Simulation summary

* tetragonal Hf4MnRh3 [P4/mmm, no. 123]: r2SCAN meta-GGA a-axis lattice constant 3.254 Å, cell length c 12.68 Å, D_calc 13.33 g/cm3, avg. NN distance rNN 2.769 Å, d_min(Hf–first shell) 2.749 Å, first-shell Hf bond distance (max.) 3.254 Å
* orthorhombic Zr3NbCN3 [Amm2, no. 38]: DFT (PBEsol) lowest zone-center optical phonon frequency (negative if imaginary) 128.0 cm⁻¹
* monoclinic K6Fe2O5 [Cm, no. 8]: DFT (PBEsol) V/N 19.5 Å³/atom
* trigonal CdTiN2 [P3m1, no. 156]: r²SCAN+rVV10 calculated energy band gap 0.98 eV